Simulation summary

With r2SCAN, we obtain for P replacing Si next to Be replacing Si in 4H-silicon carbide (4H, charge -1, sites Si[4 C, 1.88–1.89 Å] and Si[4 C, 1.89–1.90 Å]) (remark: such values missed their lab check) a C 1s XPS binding energy shift from the pristine host (initial-state approximation, one atom 3.2 Å away from the defect center) of 0.44 eV, a Si 2p XPS binding energy shift from the pristine host (initial-state approximation, one atom 3.4 Å away from the defect center) of -0.65 eV, a Si 2p XPS binding energy shift from the pristine host (initial-state approximation, one atom 3.8 Å away from the defect center) of -0.64 eV, an initial-state EB(defective) − EB(pristine) for Si 2p, averaged over 2 atoms 4.0 Å from the defect center of -0.67 eV and an initial-state EB(defective) − EB(pristine) for Si 2p, averaged over 2 atoms 4.4 Å from the defect center of -0.64 eV.